Calculated properties

Compound  Symmetry  System  Method  Remark  Result
Al6GaP3As4  R3m  -  HISS+SOC  -  calculated smallest valence-to-conduction band gap at the same k-point 2.757 eV
Sc2AgGa3  Pmm2  at 12 GPa  r2SCAN meta-GGA  without LO-TO splitting  ω_max(Γ) 292 cm^-1
Cd2Sn2As2BiSb  C2  -  DFT-LDA  -  V/N 30.6 Å3/atom
Ti3ZnCu2Ga6  C2/m  -  DFT-LDA  doubtful: it includes the strain energy of another functional's geometry  enthalpy of mixing ΔH_mix from the P4/mmm end members TiZnGa2 and TiCuGa2 -8.749 meV atom⁻¹